InGaZnO4 in the amorphous phase, O atom (bonded to 1 Ga and 3 Zn; 2.77 Å from the defect) at an O vacancy holding one H (charge +1; as H on metal; the missing O was bonded to 3 In and 1 Zn; nearest metals Zn at 1.9 Å, In at 2.0 Å, In at 2.4 Å, In at 2.4 Å and Ga at 3.5 Å) by HSE06 on r2SCAN geometries (remark: such values missed their lab check; a learned potential made the glass) → ¹⁷O quadrupolar coupling constant C_Q -3.34 MHz